Calculations on an ordered monolayer of the carboxylic acid C19H38O2 (R-COOH → RCOO* + H*, R = octadecyl, H* on a surface anion) on bare RuO$_2$(110) surface (3.4 molecules per nm², 2 per cell) with rev-vdW-DF2 (remark: this kind of calculation missed its lab check; r2SCAN+rVV10's magnetism here may be an artefact; without spin, though the layer may be magnetic) yield a coating thickness t (highest atom of the surface before coating to highest atom of the monolayer, H ignored) of 15.4 angstrom.